aurostibite (AuSb2), (001) surface plane, film thickness 6.7 Å by DFT (PBEsol) → mean distance to the nearest neighbour 2.711 Å, distance between the film's outermost nuclei 4.917 Å, shortest distance between two atoms 2.708 Å
Ca-Sn compound CaSn (space group Cmcm, #63), (100) surface plane, film thickness 7.2 Å by DFT (PBE) → mean distance to the nearest neighbour 3.063 Å, distance between the film's outermost nuclei 4.899 Å, shortest distance between two atoms 2.866 Å
lautite (CuAsS), (100) surface plane, film thickness 17.1 Å by DFT (PBE) → mean distance to the nearest neighbour 2.277 Å, distance between the film's outermost nuclei 15.36 Å, shortest distance between two atoms 2.222 Å
B4N3P (space group R-3m, #166), 2D sheet, 5 monolayers by r2SCAN+D3(BJ) → mean distance to the nearest neighbour 1.509 Å, height between the outermost atoms 16.80 Å, mean spacing of the layers 3.899 Å
Au-In-Sn compound AuInSn (space group R-3m, #166), (10-11) surface plane, film thickness 8.0 Å by DFT (PBEsol) → mean distance to the nearest neighbour 2.739 Å, distance between the film's outermost nuclei 6.537 Å, shortest distance between two atoms 2.669 Å
tantalum lead selenide (TaPbSe2) (space group P-6m2, #187), (11-20) surface plane, film thickness 3.5 Å by DFT (PBE) → mean distance to the nearest neighbour 2.677 Å, distance between the film's outermost nuclei 2.184 Å, shortest distance between two atoms 2.559 Å
manganese boride (Mn2B) (space group I4/mcm, #140), (101) surface plane, film thickness 6.4 Å by DFT (PBE) (remark: doubtful) → mean distance to the nearest neighbour 2.062 Å, distance between the film's outermost nuclei 5.083 Å, shortest distance between two atoms 1.945 Å
orthorhombic NiSi (space group Pnma, #62), (100) surface plane, film thickness 5.1 Å by DFT (PBEsol) → mean distance to the nearest neighbour 2.259 Å, distance between the film's outermost nuclei 4.143 Å, shortest distance between two atoms 2.244 Å
LaY (space group R-3m), (10-10) surface, 4.2 Å film by DFT (PBE) → mean distance to the nearest neighbour 3.478 Å, distance between the film's outermost nuclei 2.894 Å, shortest distance between two atoms 3.316 Å
ruthenium palladium silicide (RuPdSi4) (space group R-3m, #166), (11-20) surface plane, film thickness 4.0 Å by DFT (PBE) → mean distance to the nearest neighbour 2.418 Å, distance between the film's outermost nuclei 2.390 Å, shortest distance between two atoms 2.335 Å
rh-In2O3, (0001) surface plane, film thickness 14.5 Å by DFT (PBEsol) → mean distance to the nearest neighbour 2.094 Å, distance between the film's outermost nuclei 12.31 Å, shortest distance between two atoms 1.990 Å
Si3C2Sn (space group P3m1), (11-20) surface, 7.0 Å film by DFT (PBE) → mean distance to the nearest neighbour 1.957 Å, distance between the film's outermost nuclei 6.672 Å, shortest distance between two atoms 1.340 Å